compound	case	functional	remark	net s spin on the atom (in its PAW sphere) [electrons]	net p spin on the atom (in its PAW sphere) [electrons]	net d spin on the atom (in its PAW sphere) [electrons]
amorphous InGaZnO4 (cooled at 270 K/ps)	Zn atom (neighbours O at 1.88, 1.95 and 1.97 Å; nearest metal Ga at 2.98 Å; 1.95 Å from the defect) at an O vacancy (charge +1; the missing O was bonded to 2 In and 1 Zn; nearest metals Zn at 1.9 Å, In at 2.2 Å, In at 2.5 Å, Zn at 2.8 Å and Zn at 3.1 Å)	HSE06 on r²SCAN geometries	a learned potential made the glass; this form is never the stable one in HSE06	0.028	0.032	0.006